DFT results

With PBEsol, we obtain for ZnMgSrN2 (I4mm) (remark: doubtful: the gap is so narrow that the bands may be crossed or inverted) a calculated band gap of 0.02 eV.